DFT results

According to r2SCAN+D3(BJ)-ATM, the point defect C_{N} in tetragonal ADA (H6AsNO4) (substituted fraction x = 1/4) (remark: doubtful: the cell's symmetry or starting geometry may have kept it from a lower structure) has a largest atomic spin magnetic moment of 0.210 μ_B.
At the OFR2 level, the point defect Sb_{Ge} in tetragonal ordered Ge0.2Si0.8 in I4_1/a, No. 88 (substituted fraction x = 1/8) (remark: doubtful: it includes the strain energy of another functional's geometry) shows a substitution energy E_sub of 1.0 eV.
According to r2SCAN+SOC, Sc substituting for Y in CaYPd5Si2 in P4/mmm (1 in 4) has a density of states within about 0.4 eV of the Fermi energy of 0.446 states/eV per atom.
According to OFR2, the point defect V_{Mg}^{×} (site 4 of 4) in tetragonal ordered Mg0.875Zn0.125O in P4/mmm, No. 123 (32 atoms per supercell) has a calculated widest DOS gap near the Fermi level EF of 3.732 eV and a calculated gap between the highest occupied and lowest unoccupied levels of 0.000 eV.
At the DFT-r2SCAN level, ScAuSnS2Se in Cmcm shows an average electron effective mass of 0.32 m₀.
According to DFT-HSE06, a (100) film of BaMgGa3 (about 14 Å thick, with Al for the outermost Ga) has a calculated bandgap of 0.0 eV.
According to DFT-PBEsol, the (100) surface of Fe3PtNi2 in Pmma (7.3 Å film) has a density of states within about 0.2 eV of the Fermi energy of 0.993 states/eV per atom, a spin polarisation in the vicinity of the Fermi level of -65.58 % and a largest atomic spin magnetic moment of 3.037 μ_B.
At the r2SCAN+rVV10 level, orthorhombic Fe3InSnPb in Amm2, No. 38 shows a net magnetization of 1.2 Bohr magnetons per atom.
At the DFT-r2SCAN level, the point defect v_{Pt}^{×} (site 2 of 5) in tetragonal VPt14Ni in P4/mmm, No. 123 (32 atoms per supercell) shows an average outward movement of the atoms coordinating the defect site of -0.049 Å and a displacement d_max of the most displaced host atom of 0.069 Å.
According to DFT-PBEsol, Sr2Ag2AsSb in Amm2 has a density of states within about 0.4 eV of the Fermi energy of 0.130 states/eV per atom.
At the MS-B86bl level, Zr7ScPb8 in Cm shows a density of states within about 0.4 eV of the Fermi energy of 0.452 states/eV per atom.
According to PET-OMat-S (machine-learned potential), tetragonal DyNi2Ge2 in I4/mmm, No. 139 has a V/N of 16 Å3/atom.